First-principles data

1. Ti2CN (R-3m), neutral N-on-C antisite, 28-atom cell: DFT (PBEsol) mean outward shift of the defect site's first shell of neighbours 0.006 Å, largest shift of a host atom 0.009 Å
2. monoclinic Ta3Ge5Si (C2, #5), neutral Ta-site vacancy (next to 9 Ge and 1 Si), simulation box of 27 atoms: DFT (PBE) mean outward shift of the defect site's first shell of neighbours -0.059 Å, largest shift of a host atom 0.195 Å
3. WC-type zirconium monotelluride, neutral Te-on-Zr antisite, simulation box of 36 atoms: DFT (PBEsol) mean outward shift of the defect site's first shell of neighbours 0.128 Å, largest shift of a host atom 0.407 Å
4. Pb2SeTe (P-1), neutral Pb-on-Te antisite (site 2 of 2), 24-atom cell: DFT (PBEsol) mean outward shift of the defect site's first shell of neighbours -0.051 Å, largest shift of a host atom 0.071 Å
5. trigonal YScInN3 (P3m1, #156), neutral N-site vacancy (site 4 of 6), simulation box of 36 atoms: DFT (PBEsol) mean outward shift of the defect site's first shell of neighbours 0.128 Å, largest shift of a host atom 0.134 Å
6. orthorhombic Ta2WMoP4 (Amm2, #38), neutral P-site vacancy (next to 1 Mo, 4 Ta and 1 W), simulation box of 24 atoms: r2SCAN meta-GGA mean outward shift of the defect site's first shell of neighbours 0.011 Å, largest shift of a host atom 0.069 Å
7. tetragonal ordered Cd0.25Hg0.75I2 (P-42m, #111), neutral I-site vacancy (next to 1 Cd and 1 Hg), simulation box of 24 atoms: PBE+D3(BJ) (remark: doubtful: a reported test of magnetic order or of stability may not show what is said of it) mean outward shift of the defect site's first shell of neighbours 0.502 Å, largest shift of a host atom 2.027 Å
8. trigonal Al2BAs3 (P3m1, #156), neutral As-on-Al antisite (site 2 of 2), simulation box of 24 atoms: DFT (PBE) mean outward shift of the defect site's first shell of neighbours 0.127 Å, largest shift of a host atom 0.137 Å